First-principles data

## a-Al$_2$O$_3$ slab with 7.2 surface OH per nm², reaction O-H* + HfCl4 → O-HfCl3* + HCl at a full inhibitor layer of aniline (bound by aniline + OH* → C6H6N* + H2O; 4.5 per nm²), less one molecule per cell,, surface cell area 1.11 nm², p = 10 Pa
transition-state theory on r2SCAN+rVV10 results
remark: not checked against measurements; a higher saddle may lie on the way; from a constrained structure, not a true saddle; one patch of a glass that a learned potential made; the slab has a lower form; with estimated vibrations
activation energy for reaction out of the adsorbed state from the Arrhenius equation at 250 °C: 0.96 eV
log10 of the forward prefactor in s⁻¹ at 250 °C, with the adsorbed state as the initial state: 13.1
log10 of the first-order rate constant for reaction of the adsorbed species, in s⁻¹, at 250 °C: 3.8
log10 γ (γ = reaction probability per collision) at 250 °C: -0.2

## amorphous organosilicate dielectric (SiCOH) averaging 0.67 methyl groups per silicon atom (simulated as Si$_{27}$C$_{18}$O$_{45}$H$_{54}$), one Kr atom
PBE0-D3(BJ) on r2SCAN+rVV10 geometries results
remark: not checked against measurements; the glass is a bond-switching model
median lowest-site insertion energy E$_{ins}$ (5 cells, free-gas reference, negative = bound): -0.24 eV